First-principles data

compound & space group & system & theory & calculated bandgap [eV] \\
\hline
Cs2PbGeBr6 & R-3 & external pressure of 3 GPa & hybrid DFT (HSE06) & 1.37 \\